DFT results

formula & symmetry & case & method & remark & result \\
\hline
ordered ZnS$_{0.5}$Te$_{0.5}$ & P3m1 & at 2 GPa & WC & doubtful: the gap is so narrow that the bands may be inverted & m$_{e}$* 0.13 m_0 \\
NbTiN2 & R3m & - & r2SCAN meta-GGA & - & formation energy -1.3 eV atom⁻¹ \\
cubic Laves phase SrPd2 & Fd-3m & - & r2SCAN meta-GGA & - & mean density of states in a window of roughly ±0.2 eV centred on E$_{F}$ 0.360 states/eV per atom; isotropically averaged Drude plasma energy 2.881 eV; direction-averaged ρλ 31.43 10⁻¹⁶ Ω m² \\
VTiNbN$_{3}$ & I4mm & - & MACE-MPA-0 (machine-learned potential) & - & volume per atom 10 Å³/atom \\
PdAuSiSb & P3m1 & - & r2SCAN meta-GGA & - & mean density of states in a window of roughly ±0.2 eV centred on E$_{F}$ 0.383 states/eV per atom; average v$_{F}$ 8.625 10⁵ m/s \\
zinc-blende BeS & F-43m & - & GW (G0W0 from PBE) & - & calculated E$_{g}$^dir 7.321 eV \\
Li$_{2}$ZrN$_{2}$ & P$\bar{3}$m1 & +0.8% biaxial strain in the (0001) plane & GGA-PBEsol & - & out-of-plane strain ε$_{⊥}$ for the (0001) orientation -0.451 % \\
ordered Zr$_{0.25}$Hf$_{0.75}$N & Pm$\bar{3}$m & - & r2SCAN meta-GGA & - & mean density of states in a window of roughly ±0.2 eV centred on E$_{F}$ 0.315 states/eV per atom; polycrystalline shear modulus in the Voigt-Reuss-Hill approximation 164.3 GPa; VRH-averaged elastic modulus E 412.0 GPa; c$_{11}$ 596.2 GPa; c$_{12}$ 119.6 GPa; c$_{44}$ 127.7 GPa \\
ordered Mg$_{0.5}$Zn$_{0.5}$O & P$\bar{4}$m2 & -1% biaxial strain in the (100) plane & SCAN & - & reciprocal of the direction-averaged inverse hole effective mass 0.923 m_0; strain-induced change in total energy 1.759 meV/atom; average in-plane stress (tensile positive) -2.350 GPa \\
Ba$_{2}$BeN$_{2}$ & I4/mmm & - & GGA-PBEsol & - & calculated band gap 0.7 eV \\
MgZnSSe & Pmm2 & +2.4% biaxial strain in the (010) plane & PET-OMat-S (machine-learned potential) & - & strain-induced change in total energy 8.288 meV/atom; average in-plane stress (tensile positive) 2.309 GPa \\
hR3-CaSi$_{2}$ & - & +2.4% uniaxial strain along [1-100] & GGA-PBE & - & mean density of states in a window of roughly ±0.2 eV centred on E$_{F}$ 0.236 states/eV per atom; average v$_{F}$ 4.142 10⁵ m/s; isotropically averaged Drude plasma energy 2.519 eV; direction-averaged ρλ 38.19 10⁻¹⁶ Ω m² \\